Computed values

formula; case; theory; remark; quadrupole coupling C_Q of ⁷¹Ga [MHz]
amorphous InGaZnO4 (cooled at 270 K/ps); "Ga atom (bonded to 4 O; 3.52 Å from the defect) at interstitial H (charge -1; as H on metal; nearest metals In at 1.8 Å, In at 2.8 Å, Zn at 3.1 Å, Ga at 3.1 Å and Zn at 3.3 Å)"; HSE06 on r²SCAN geometries; "such values missed their lab check; a learned potential made the glass; usually not the lowest form at this charge; the sign means little, as η is near 1"; 16.1